bare α-Al2O3(0001), reaction Al* + 3 HCl(g) + 2 CO(g) → Al vacancy holding 3 H + AlCl3(CO)2(g) at a top Al atom (originally bonded to 3 O), 1.37 nm² cell; r2SCAN+rVV10 (remark: not checked against measurements; the last uptake includes an O atom's return to its site); overall ΔE per removed atom: -2.35 eV
bulk solid phase of AlF3 (R-3c), etch reaction AlF3(s) + 3 CH3SH(g) → Al(SCH3)3(g) + 3 HF(g); ωB97M-V//r2SCAN+rVV10 (remark: only r2SCAN+rVV10 has a lab check's verdict); overall ΔE per removed atom: 5.55 eV
chlorinated m-HfO2(-111) with 9.2 Cl/nm², reaction Hf* + 4 Cl* + en(g) → Hf vacancy + HfCl4(en)(g) (en = ethylenediamine) at a top Hf atom (originally bonded to 4 O and 3 Cl), 1.31 nm² surface cell; HSE06-D3(BJ)//r2SCAN+rVV10 (remark: not checked against measurements; includes the strain of a crowded layer; may include a rearrangement of the surface); overall ΔE per removed atom: -0.17 eV
NiCl2(10-14) with one added NiCl2 unit, reaction Ni* + 2 Cl* + 2 PMe3(g) → NiCl2(PMe3)2(g) at the added Ni atom (originally bonded to 4 Cl), 1.44 nm² cell; HSE06-D3(BJ)//r2SCAN+rVV10 (remark: not checked against measurements; another spin state is close in energy); overall ΔE per removed atom: -1.55 eV
(100) surface of HfF4 with one extra HfF4 unit, reaction Hf* + 4 F* + 2 pyridine(g) → HfF4(py)2(g) (py = pyridine) at the added Hf atom (originally bonded to 6 F), 1.52 nm² surface cell; rev-vdW-DF2//r2SCAN+rVV10 (remark: not checked against measurements); overall ΔE per removed atom: -0.62 eV
bulk HfF4 (C2/c), etch reaction HfF4(s) + Hacac(g) → HfF3(acac)(g) + HF(g); RPBE//r2SCAN+rVV10 (remark: only r2SCAN+rVV10 has a lab check's verdict); overall ΔE per removed atom: 0.53 eV
F-terminated bixbyite In2O3(111) (3.4 F nm⁻²), reaction In* + 3 F* + 2 C2H6(g) → In vacancy + InF(C2H5)2(g) + 2 HF(g) at a top In atom (originally bonded to 3 O and 3 F), 1.78 nm² surface cell; RPBE//r2SCAN+rVV10 (remark: r2SCAN+rVV10 missed its lab check on which materials etch); overall ΔE per removed atom: 5.36 eV
MgCl2(10-14), reaction Mg* + 2 Cl* + H2O(g) → Mg vacancy + MgCl(OH)(g) + HCl(g) at a top Mg atom (originally bonded to 5 Cl), 1.56 nm² surface cell; r2SCAN+rVV10 (remark: this method missed its lab check on which materials etch); overall ΔE per removed atom: 4.24 eV